Simulation summary

We ran r2SCAN's harmonic phonons, and in part a learned potential's expansion of a structure that it relaxed and DFT didn't on hexagonal delafossite CuO2Y and found that its zero-point renormalisation (ZPR) of the bandgap using r2SCAN phonons is -295 meV, its band gap renormalization at 300 K relative to the static lattice (r2SCAN phonons) is -419 meV and its slope of Eg(T) near 300 K with phonons from r2SCAN is -0.621 meV/K. When Ca2CdN2 in I4/mmm is calculated with r2SCAN's harmonic phonons, and in part a learned potential's expansion of a structure that it relaxed and DFT didn't, the zero-point renormalisation (ZPR) of the bandgap using r2SCAN phonons is -132 meV, the band gap renormalization at 300 K relative to the static lattice (r2SCAN phonons) is -137 meV and the slope of Eg(T) near 300 K with phonons from r2SCAN is -0.08 meV/K.